Computed values

HSE06 gives tetragonal CuAu3Ga2Al2Te8 [P-4] a formation energy per atom of -0.39 eV/atom.

r2SCAN gives monoclinic Zn7O6S [P2_1] a magnetic moment of 0.00 μB/atom.

DD-r2SCANH with spin-orbit coupling gives double perovskite Ba2InTaO6 a difference between the lowest direct and fundamental band gaps (E_dir − E_g) in DD-r2SCANH of 0.00 eV.

r2SCAN+rVV10 gives HgZnBe2Te4 [P-4m2] a magnetic moment of 0.00 μB/atom.

r2SCAN gives tetragonal LiZn14Pd4AlO20 [P-42m] a B_0 of 151 GPa.

r2SCAN+rVV10 predicts that monoclinic Li2Mg4InGa3Al2Te10 [P2] has a modulus of rigidity of 16 GPa and a Young's modulus E of 42 GPa.

r2SCAN predicts that a monoclinic BiAsO3(11-1) slab [Cc] has a γ_surf of 0.49 J/m².

r2SCAN predicts that cubic Cu3Ge [Fm-3m] has a mass density of 8.78 g cm⁻³, a cohesive energy per atom of 3.82 eV/atom and a DOS at the Fermi level of 0.22 per eV per atom.

In the lab, BaTiO3 (Pm-3m) shows a band gap of 3.41 eV (thermal gap from high-temperature equilibrium conductivity (above 600 C), conductivity minimum vs PO2). HSE06 predicts that cubic perovskite BaTiO3 has a calculated smallest direct gap of 3.32 eV.

r2SCAN+rVV10 gives hexagonal PbPo [P6_3/mmc] a magnetic moment of 0.00 μB/atom.

PBEsol+U+V gives rhombohedral Ca2FeTaO6 [R3] (element: Fe) an average linear-response Hubbard U of 6.28 eV, an average metal–ligand intersite Hubbard V from linear response of 1.31 eV and a d-orbital contribution to the valence band maximum from PBEsol+U+V of 11 %.

As measured, GaAs (F-43m) has a band gap of 1.42 eV (300 K, bulk). r2SCAN+rVV10 predicts that SC16 GaAs [Pa-3] has a calculated energy gap of 0.00 eV.

r2SCAN, quasi-harmonic to first order predicts that monoclinic Y5Ru2O12 [C2/m] has a r²SCAN orientation-averaged coefficient of linear thermal expansion at room temperature of 6.3 ×10⁻⁶ K⁻¹, a mean α_L (r²SCAN, 300–1000 K) of 7.5 ×10⁻⁶ K⁻¹, a r2SCAN Grüneisen parameter γ at room temperature of 1.25 and a constant-volume thermal pressure coefficient at room temperature from the r2SCAN functional of 3.08 MPa/K.

r2SCAN linear response predicts that trigonal Fe4CoNi [P-3m1] (transition: Curie) has a T_C^MFA (linear response) of 2694 K, a Curie-Weiss temperature from linear response of 2224 K and a linear-response magnon bandwidth W of 1267 meV.

r2SCAN gives α-TaO(PO4) an aa component of the lattice thermal conductivity tensor at room temperature (BTE with r2SCAN force constants) of 12.74 W/m·K, a b-axis κ_l at room temperature obtained by solving the BTE with the r²SCAN functional of 12.74 W/m·K, a r2SCAN BTE lattice thermal conductivity along c at room temperature of 8.97 W/m·K, a r2SCAN BTE mean free path Λ_50 at 50% thermal conductivity accumulation at room temperature of 32.7 nm, a directionally averaged lattice thermal conductivity κ_l at room temperature for a monoisotopic composition (Peierls–Boltzmann equation, r2SCAN) of 11.50 W/m·K and a four-phonon scattering fraction for heat-carrying modes at room temperature from the Boltzmann transport equation with r2SCAN of 11.0 %.

r2SCAN+rVV10 gives Zn2SiSe4 [P-42m] an average volume per atom of 23.0 A^3/atom.

r2SCAN gives orthorhombic Sc3SiSe2 [Immm] (spin-orbit: if heavy) a r2SCAN electron-phonon resistivity at room temperature in the lowest-resistivity direction, including any SOC correction of 16.69 μΩ-cm, a r2SCAN electrical resistivity anisotropy ratio (max/min, including any SOC correction) of 1.28, a phonon-limited resistivity at 77 K from the Ziman formula (r2SCAN, including any spin-orbit correction) of 2.17 μΩ-cm, a relative increase in electron-phonon resistivity with temperature at room temperature in r²SCAN (spin-orbit correction included, if any) of 0.385 % per K, a r2SCAN Drude scattering time τ of electrons at room temperature, including any SOC correction of 16.5 fs and a r²SCAN intraband plasma frequency with spin-orbit coupling correction, if any of 3.93 eV.

r2SCAN predicts that cubic LiAg3 [Pm-3m] (spin-orbit: if heavy) has a r2SCAN electron-phonon resistivity at room temperature in the lowest-resistivity direction, including any SOC correction of 3.24 μΩ-cm, a r2SCAN electrical resistivity anisotropy ratio (max/min, including any SOC correction) of 1.00, a phonon-limited resistivity at 77 K from the Ziman formula (r2SCAN, including any spin-orbit correction) of 0.57 μΩ-cm, a relative increase in electron-phonon resistivity with temperature at room temperature in r²SCAN (spin-orbit correction included, if any) of 0.361 % per K, a Drude transport lifetime τ_tr at room temperature of 21.1 fs and an intraband plasma energy at the r2SCAN level of 8.46 eV.

r2SCAN+U predicts that tetragonal K3CoO4 [I-42m] has an average volume per atom of 18.0 A^3/atom.

Slack's formula on r2SCAN's elastic constants gives orthorhombic Be2Ge3O8 [Pmn2_1] a lattice thermal conductivity estimated with the Slack equation at room temperature of 15.7 W/m·K.

r2SCAN gives cubic Sc2O [Pn-3m] a formation energy per atom of -1.96 eV/atom.

HSE06 predicts that tetragonal SrPbSeS [P4/mmm] has a calculated smallest direct gap of 1.22 eV.

r2SCAN+U gives orthorhombic YCuPt2O6 [Cmmm] a B_0 of 205 GPa.

PBEsol gives monoclinic RhPt [P2/m] a B_0 of 290 GPa.

r2SCAN's bands fitted to HSE06's (with spin-orbit coupling) predicts that triclinic Ag2InGaTe2Se2 [P1] has an E_g used (HSE06+SOC) of 0.94 eV.

r2SCAN gives CuBe4 [I-4] an average volume per atom of 8.5 A^3/atom.

r2SCAN predicts that tetragonal Mn4FeAs4 [I4/m] has a mass density of 6.31 g cm⁻³, a ΔE vs. competing phases of 61 meV atom⁻¹, a cohesive energy per atom of 3.56 eV/atom and a DOS at the Fermi level of 0.42 per eV per atom.

strained cells' stresses (r2SCAN) predicts that monoclinic Te8Se [C2] (temperature: 300, bands: hse06, carriers: holes, doping: 19) has an AMSET input longitudinal modulus of 29 GPa.

Boltzmann equation in PET-MAD, on a structure that the potential relaxed and DFT didn't, with Na's mass set to 6.5 gives trigonal NaRhGe2O6 [P-31m] (temperature: 300, mass of: Na, mass: 6.5) an orientationally averaged κ_ph at room temperature from the BTE with a machine-learned force field and an artificial mass for one element of 7.03 W/m·K, a lattice thermal conductivity along the most conductive direction at room temperature from the Boltzmann transport equation (machine-learned potential, atomic mass of one element changed) of 10.19 W/m·K, a lattice thermal conductivity along the least conductive direction at room temperature (BTE, machine-learned potential, atomic mass of one element changed) of 0.72 W/m·K, a κ_L,max/κ_L,min at room temperature with the mass of one element altered (MLIP, BTE) of 14.21, an average κ_L at room temperature without isotope scattering (MLIP, BTE, one element's mass altered) of 7.12 W/m·K and an average fractional linewidth Γ/ω at room temperature from the ML-potential phonon BTE with a fictitious mass for one atomic species of 6.72 %.

r2SCAN predicts that monoclinic BaCaTaN3 [Cc] has a formation energy per atom of -1.37 eV/atom.

HSE06 predicts that monoclinic Mg6Ge2C3 [C2/m] has a calculated energy gap of 0.58 eV.

In experiments on AlAs (zincblende, F-43m), the thermal conductivity is 91 W/(m K) (298 K). Boltzmann equation in r2SCAN gives 6H-AlAs a Wigner coherence term as a fraction of the total lattice thermal conductivity at room temperature (r2SCAN, Boltzmann transport) of 0.25 %, a ratio of largest to smallest principal lattice thermal conductivity at room temperature from the phonon Boltzmann equation at the r²SCAN level of 1.51, a minimum principal component of κ_ph(300 K) from the BTE at the r²SCAN level of 53.74 W/m·K, an average frequency-normalised phonon linewidth at room temperature (Boltzmann transport, r2SCAN) of 0.27 % and a lattice thermal conductivity (κ_xx + κ_yy + κ_zz)/3 at room temperature in r2SCAN of 71.9 W/m·K.